Calculations on MgRh6As4 [P-6m2] with DFT-r2SCAN yield a rhodium 4d density of states at the Fermi energy per eV per rhodium atom of 0.56, an arsenic 4s density of states at the Fermi energy per eV per arsenic atom of 0.047 and an arsenic 4p density of states at the Fermi energy per eV per arsenic atom of 0.25.